At the transition-state theory on ωB97M-V//r2SCAN+rVV10 level, tricarbonyl(1,3-cyclohexadiene)ruthenium adsorbed on amorphous SiO2 with 4.1 OH per 100 Å² of surface (simulation cell cross-section 1.45 nm²) (remark: not checked against measurements; one patch of a glass that a learned potential made; the slab has a lower form) shows an Arrhenius activation energy of molecular desorption at 250 °C of 0.85 eV, a base-10 logarithm of the rate constant for desorption of the intact molecule in s⁻¹ at 150 °C of 8.9, a base-10 logarithm of the rate constant for desorption of the intact molecule in s⁻¹ at 250 °C of 10.8, a base-10 logarithm of the rate constant for desorption of the intact molecule in s⁻¹ at 350 °C of 12.1 and a base-10 logarithm of the rate constant for desorption of the intact molecule in s⁻¹ at 450 °C of 13.0.

At the transition-state theory on r2SCAN+rVV10 level, bis(tert-butylimido)bis(dimethylamido)molybdenum adsorbed on a full inhibitor layer of acetic acid (bound by AcOH + NH2* → C2H3O2* + NH3; 4.3 per nm²), less one molecule per cell, on amorphous Si3N4 with 4.3×10¹⁴ cm⁻² NH2 and 4.3×10¹⁴ cm⁻² NH (simulation cell cross-section 1.16 nm²) (remark: not checked against measurements; one patch of a glass that a learned potential made; the slab has a lower form; with estimated vibrations) shows an Arrhenius activation energy of molecular desorption at 250 °C of 0.88 eV, a log10 of the desorption prefactor of the molecularly adsorbed species in s⁻¹ at 250 °C of 19.7, a base-10 logarithm of the rate constant for desorption of the intact molecule in s⁻¹ at 150 °C of 9.3, a base-10 logarithm of the rate constant for desorption of the intact molecule in s⁻¹ at 250 °C of 11.3 and a base-10 logarithm of the rate constant for desorption of the intact molecule in s⁻¹ at 350 °C of 12.6.